Computed values

Si(100)-(2×1), with one H on each dimer atom versus methylated amorphous SiO2 (a model of SiOCH), with 2.8 Si-CH3 and 1.4 OH per nm², initial uptake of Si2Cl6 after the inhibitor (dimethylamino)trimethylsilane (100 Pa; a layer with a one-molecule gap in each cell wherever it stays, which leaves SiOCH with none), precursor gas at 10 Pa; transition-state theory on rev-vdW-DF2//r2SCAN+rVV10 (no better than guessing on published processes) (remark: this method missed its lab check on sticking probabilities; first steps on ideal surfaces, not a film's selectivity; one patch of a glass that a learned potential made; the limits are for a further step that takes 1 s or no time; the slab may have a lower form; this approach missed its lab check on selectivity); lower limit of log10 of the uptake rate on H-terminated Si over that on SiOCH (250 °C): -7.6; lower limit of log10 of the uptake rate on H-terminated Si over that on SiOCH (400 °C): -5.6; lower limit of log10 of the uptake rate on H-terminated Si over that on SiOCH (550 °C): -4.4; upper limit of log10 of the uptake rate on H-terminated Si over that on SiOCH (250 °C): -4.5; upper limit of log10 of the uptake rate on H-terminated Si over that on SiOCH (400 °C): -3.2; upper limit of log10 of the uptake rate on H-terminated Si over that on SiOCH (550 °C): -2.4